Computed values

FeCoHfSi2 (space group I-4m2) | optPBE-vdW | density of states within about 0.4 eV of the Fermi level 0.544 states/eV per atom
Co2Ga2Ge (space group P-3m1), Si substituting for Ga, 1 in 12 | r2SCAN | density of states within about 0.4 eV of the Fermi level 0.574 states/eV per atom
TiW3N4 (space group Imm2), neutral N vacancy (next to 2 Ti and 4 W), 32-atom cell | r2SCAN | density of states within about 0.4 eV of the Fermi level 0.356 states/eV per atom
Au3Cu (space group Pm-3m), Hf incorporated on the Au sublattice, 16.7% Hf doping | LDA | density of states within about 0.4 eV of the Fermi level 0.552 states/eV per atom